First-principles data

Formula & Symmetry & Case & Method & Remark & Result \\
\hline
beta-Ga₂O₃ & - & substitutional Be impurity at the Ga site neighboring a substitutional Si impurity at the Ga site, lowest-energy structure taken separately for each charge & DFT-HSE06 & the supercell may bias an open shell's anisotropy; its two charges lie on unlike sites or axes; not checked against measurements & transition level above the valence band top at a hydrostatic volume change of -1.5% (+1/0) 0.809 eV; transition level above the valence band top at a hydrostatic volume change of +1.5% (+1/0) 0.874 eV; transition level above the valence band top at -2% biaxial strain in the (001) plane (+1/0) 0.895 eV; transition level above the valence band top at +2% biaxial strain in the (001) plane (+1/0) 0.685 eV; transition level above the valence band top at -1% strain under uniaxial stress along [100] (+1/0) 0.863 eV; transition level above the valence band top at +1% strain under uniaxial stress along [100] (+1/0) 0.813 eV \\
corundum (Al₂O₃) & - & substitutional Hf impurity at the Al site neighboring H in an interstitial position, lowest-energy structure taken separately for each charge & DFT-HSE06 & the pair may not be bound; not checked against measurements & transition level above the valence band top at a hydrostatic volume change of -1.5% (+2/0) 4.234 eV; transition level above the valence band top at a hydrostatic volume change of +1.5% (+2/0) 4.326 eV; transition level above the valence band top at -2% biaxial strain in the (001) plane (+2/0) 4.357 eV; transition level above the valence band top at +2% biaxial strain in the (001) plane (+2/0) 4.004 eV; transition level above the valence band top at -1% strain under uniaxial stress along [100] in the most favourable orientation (+2/0) 4.312 eV; transition level above the valence band top at +1% strain under uniaxial stress along [100] in the most favourable orientation (+2/0) 4.241 eV \\
rutile SnO₂ & - & substitutional Fe impurity at the Sn site, lowest-energy structure taken separately for each charge & DFT-HSE06 & the supercell may bias an open shell's anisotropy; not checked against measurements & transition level above the valence band top at a hydrostatic volume change of -1.5% (0/-1) 1.042 eV; transition level above the valence band top at a hydrostatic volume change of +1.5% (0/-1) 0.921 eV; transition level above the valence band top at +2% biaxial strain in the (001) plane (0/-1) 1.012 eV; transition level above the valence band top at -1% strain under uniaxial stress along [100] (0/-1) 0.980 eV; transition level above the valence band top at +1% strain under uniaxial stress along [100] (0/-1) 0.983 eV \\
monoclinic ZrO₂ & #14 & substitutional N impurity at the O site neighboring a substitutional Nb impurity at the Zr site, lowest-energy structure taken separately for each charge & DFT-HSE06 & the pair may not be bound; the supercell may bias an open shell's anisotropy; its two charges lie on unlike sites or axes; not checked against measurements & transition level above the valence band top at a hydrostatic volume change of -1.5% (-1/-2) 4.916 eV; transition level above the valence band top at a hydrostatic volume change of +1.5% (-1/-2) 4.773 eV; transition level above the valence band top at -2% biaxial strain in the (001) plane (-1/-2) 5.073 eV; transition level above the valence band top at +2% biaxial strain in the (001) plane (-1/-2) 4.639 eV; transition level above the valence band top at -1% strain under uniaxial stress along [100] (-1/-2) 4.908 eV; transition level above the valence band top at +1% strain under uniaxial stress along [100] (-1/-2) 4.767 eV \\